At the HSE06 level, substitutional C on the O site neighboring substitutional Ta on the Hf site in ferroelectric orthorhombic HfO2 (charge 0, spin 1/2, on the O site with 3 Hf at a mean 2.10 Å, about C1 symmetry, nucleus: O with 3 Hf at 2.04 to 2.14 Å, 2.73 Å from the atom with the most spin) (remark: this charge is never the stable one; the electron may be partly the host's own) shows an isotropic hyperfine parameter a for ¹⁷O of -16.7 MHz, an anisotropic ¹⁷O hyperfine coupling constant b (A∥ = a + 2b) of -5.90 MHz, a ¹⁷O CQ of 1.81 MHz, an EFG asymmetry parameter η of 0.43, a spin density integrated over the atom's Voronoi cell of 0.038 electrons and an integrated s spin density inside the atomic PAW sphere of 0.002 electrons.